DFT results

| Formula | Case | Functional | Remark | Result |
|---|---|---|---|---|
| SiH<sub>2</sub>I<sub>2</sub>* → SiH<sub>2</sub>I* + I* on CoSi<sub>2</sub>(111), Si-terminated, 3.6 CO nm⁻² precoverage | supercell area of 1.12 nm² | harmonic transition-state theory on rev-vdW-DF2 | this method missed its lab check on clean surfaces' barriers; any barrier to entering the layer is left out | log10(s<sub>r</sub>) at 300 °C, with s<sub>r</sub> the reactive sticking coefficient without blocking by the layer -3.1 |
| surface step Ru(acac)3* → Ru(CH<sub>3</sub>C(O)CHC(CH<sub>2</sub>)O)(acac)2* + H* on a slab of Ru(0001) carrying 23.9 preadsorbed B atoms per nm² | 1.59 nm² cell, acac: acetylacetonate | harmonic transition-state theory on RPBE//rev-vdW-DF2 | the surface itself rearranges; the layer rearranges into a lower form than its reference; the search may have missed a lower arrangement of the layer; may be too fast, as any rise to the separated fragments isn't counted | base-10 logarithm of the reactive sticking coefficient at 300 °C -26.8 |